r²SCAN run on GaN₄ [P1̄] finished: crystallographic density Dx = 3.324 g/cm³, average nearest-neighbour interatomic distance = 1.355 angstrom, average distance from Ga to its 6 nearest neighbors = 2.119 angstrom
optB88-vdW run on TlCdRhCl₆ [P312] finished: cell volume per atom = 28.5 Å³ per atom